Computed values

GaAlS3 in R3c; DFT (LDA); elastic Debye temperature: 460.5 K
VCr2CoRh4 in I4/mmm, #139; SevenNet-0 (machine-learned potential); elastic Debye temperature: 307.9 K
Pd3AgO6 in Cmmm, #65; MACE-MPA-0 (machine-learned potential); elastic Debye temperature: 379.0 K
BaAgAsTe3 in P2_1/m, #11; DFT-PBEsol; elastic Debye temperature: 172.9 K